[HSE06 on r2SCAN geometries] a-In–Ga–Zn–O with cation ratio In:Ga:Zn = 1:3:6, O atom (bonded to 1 In, 1 Ga and 2 Zn at 1.99 to 2.11 Å), defect-free, melt-quenched sample 6 (remark: such values missed their lab check; a learned potential made the glass): quadrupole coupling C_Q of ¹⁷O = 2.58 MHz
[DFT-HSE06] BN [F-43m], N on B's site, charge +1, spin 1/2, about C3v symmetry, nucleus: B with 4 N at 1.55 to 1.57 Å, 2.8 Å from the atom with the most spin, mean of 3 alike (remark: in a test radical the isotropic part was over 25% off the all-electron value): isotropic ¹¹B hyperfine coupling a = 0.13 MHz, axial ¹¹B hyperfine coupling b (A∥ = a + 2b) = 0.82 MHz
[PBEsol on r2SCAN geometries] interstitial Sb in amorphous W64B20N16, inserted into the largest voids, then relaxed, average over sites (remark: the same calculation in r2SCAN missed its lab check; a learned potential made the glass; the glass settled further at some sites; other atoms move most in some hops; single hops understate the barrier to diffusion): barrier of the easiest single hop = 2.45 eV, solution energy at the easiest hop's saddle (against bulk Sb) = 4.49 eV
[transition-state theory on ωB97M-V//r2SCAN+rVV10] zinc-blende ZnS(110), with one H2S for each top Zn, a third of them split into SH and H, reaction S-H* + TiCl4 → S-TiCl3* + HCl (first ligand exchange), 1.22 nm² slab cell (remark: r2SCAN+rVV10 missed its lab check on barriers; the reference surface relaxed to a lower form): log10 of the rate of crossing the barrier in s⁻¹ (from the gas at 1 Torr, per free site, 100 °C) = -1.7, log10 of the rate of crossing the barrier in s⁻¹ (from the gas at 1 Torr, per free site, 200 °C) = -1.2, log10 of the rate of crossing the barrier in s⁻¹ (from the gas at 1 Torr, per free site, 300 °C) = -0.8, log10 of the rate of crossing the barrier in s⁻¹ (from the gas at 1 Torr, per free site, 400 °C) = -0.6, log10 of the rate constant of crossing the barrier in s⁻¹ (from the adsorbed state, 100 °C) = 1.5, log10 of the rate constant of crossing the barrier in s⁻¹ (from the adsorbed state, 200 °C) = 3.8
[HSE06 on r2SCAN geometries] amorphous In-Ga-Zn oxide (In:Ga:Zn = 4:1:1), O atom (bonded to 3 In at 2.07 to 2.23 Å), defect-free, quenched sample 6 (remark: such values missed their lab check; a learned potential made the glass): quadrupole coupling C_Q of ¹⁷O = 4.33 MHz
[rev-vdW-DF2] elementary step C2H2* → CHC* + H* over Al/Rh-terminated RhAl(110) with 15.8 Al adatoms per nm², simulation cell of 1.01 nm² in the surface plane (remark: this method missed its lab check on clean surfaces' barriers; the surface itself rearranges; an adsorbed state may be short-lived): reverse activation barrier from the separately adsorbed products = 0.91 eV
[DFT-PBEsol] NaCl-type MgO with 6 Be substituted for Mg per 16 formula units, single quasirandom supercell, lattice fixed at its zero-stress parameters, P1 symmetry, a ≤ b ≤ c in pseudocubic notation, single-domain state at 0 K (remark: the same calculation in r2SCAN+rVV10 missed its lab check; the rock-salt cell is probably only metastable; the rock-salt cell is far from its ideal form; r2SCAN+rVV10 misses the rise in permittivity seen in real (Be,Mg)O films): lowest principal static permittivity = 6.53, middle principal static permittivity = 7.91, highest principal static permittivity = 16.5
[ωB97M-V without VV10//ωB97X-D3(BJ)] gaseous S(OEt)2, name: diethoxosulfur: dipole moment = 1.45 D
[DFT-r2SCAN] H-decorated B_Si near the (001) Si–HfO2 interface, top interface HfO2/Si(001), no. 1, 8.6 Å on the Si side (remark: one site in one model; shallow levels aren't counted): stable charge across the gap of Si = 0.00 e
[r2SCAN+rVV10] amorphous Zr2Al2O7, one triplet O2 molecule, at one cell's lowest site, centred 0.97 Å from the nearest atom of the undisturbed glass, closest contact O to Al 2.00 Å (remark: not checked against measurements; a learned potential made the glass; bonds of the glass change; the search can miss sites where the gas takes an electron or reacts): solution energy (from the free gas, negative if bound) = 1.55 eV, zero-point correction to the solution energy = 0.07 eV
[r2SCAN-D4/SMD//B3LYP-D4] the aqueous cleavage of the Si-N bond of SiF3-N(CH3)SiH3 (a cluster model of SiCN) by water (helped by H3PO4), 3 further explicit waters, etchant at 1 mol/L, associative path (remark: this method missed its lab check; the change with temperature is unreliable; ωB97M-V's Si-N barriers are far below those from measured etch rates): log10 of the Eyring rate per bond in s⁻¹ (80 °C, 1 mol/L of etchant) = 5.9, log10 of the Eyring rate per bond in s⁻¹ (160 °C, 1 mol/L of etchant) = 6.0
[HSE06 on r2SCAN+rVV10 geometries] bilayer of GaSe-type GaInS2 (S-Ga-In-S from the bottom) on SnS2 in AbC AbbA stacking, stacking listed bottom to top, anions in uppercase, layers strained to a common in-plane lattice constant (remark: not checked against measurements): computed band gap = 1.69 eV